Calculated properties

| Crystal | Symmetry | System | Functional | Remark | Result |
|---|---|---|---|---|---|
| 4H-silicon carbide | - | Cr(Si) center, 4H phase, Si h-site, charge q = 0, 2 unpaired spins, isotropic average | HSE06 (partly with r²SCAN force constants) + T-matrix and Boltzmann transport | the same calculation in r2SCAN missed its lab check; leaves out scattering by the defect's spin or reorientation; from a small supercell, whose images affect the defect strongly | lattice thermal conductivity at 300 K (1e17 defects/cm³) 471 W/(m K); lattice thermal conductivity at 300 K (1e18 defects/cm³) 463 W/(m K); lattice thermal conductivity at 300 K (1e19 defects/cm³) 412 W/(m K); lattice thermal conductivity at 300 K (1e20 defects/cm³) 264 W/(m K); lattice thermal conductivity at 300 K (1e21 defects/cm³) 124 W/(m K) |
| wurtzite AlN | P63mc | interstitial Zn, neutral, 1e20 defects/cm³ | HSE06 (partly with r²SCAN force constants) + T-matrix and Boltzmann transport | the same calculation in r2SCAN missed its lab check | lattice thermal conductivity at 300 K (perpendicular to c) 115 W/(m K); lattice thermal conductivity at 300 K (along c) 105 W/(m K) |